Simulation summary

At the PBEsol+DMFT level, a TiCo3(100) slab (I4/mmm) (5.3 Å thick film) shows a largest lasting moment of a d shell in the paramagnet of 1.175 μB, a largest instantaneous moment of a d shell of 1.711 μB and a mass enhancement of the quasiparticles of 2.398.